Calculated properties

Crystal; Symmetry; Functional; Heat of formation [eV atom⁻¹]
Ta₂PdNiSi₄; Pm, No. 6; SCAN+rVV10; -0.33